Task: estimate the DFT-LDA result for tetragonal Ca3Sc2O6 (space group I4/mmm, tetragonal).
Answer: effective mass of electrons 1.44 m_e

Q: What does HSE06 hybrid DFT give for MgAuCuSn (space group F-43m) (on the lattice of MgNiCuSn) (remark: without LO-TO splitting)?
A: The ω_max(Γ) is 285 cm-1.

Task: estimate the PBEsol+SOC result for hexagonal V4SnC2Se (space group P-6m2, hexagonal).
Answer: mean density of states in a window of roughly ±0.2 eV centred on EF 0.725 states/eV per atom

Q: What does vdW-DF2 give for VPdAl2 (space group P4/mmm)?
A: The average volume per atom is 15.2 Å^3/atom.

Task: estimate the HSE06 hybrid DFT result for tetragonal LaCuGa2Al (space group I-4m2, tetragonal).
Answer: lowest optical phonon frequency at Γ (imaginary shown as negative) 70.54 cm-1

Task: estimate the r2SCAN meta-GGA result for Nb3C2 (space group R3m).
Answer: mean density of states in a window of roughly ±0.2 eV centred on EF 0.483 states/eV per atom, ħω_p (directional average) 4.394 eV, in-plane Drude plasma frequency 4.672 eV, free-carrier plasma energy in the c direction 3.780 eV, direction-averaged ρλ 12.37 10⁻¹⁶ Ω m² and basal-plane ρλ 11.08 10⁻¹⁶ Ω m²

Q: What does DFT (PBEsol) give for rhombohedral ZnSc4As4S (space group R3m, rhombohedral) (remark: without LO-TO splitting)?
A: The ω_max(Γ) is 373 cm-1.

Q: What does r2SCAN meta-GGA give for orthorhombic Mo5Sn (space group Cmmm, orthorhombic)?
A: The ρ(300 K) is 38.5 micro-ohm cm.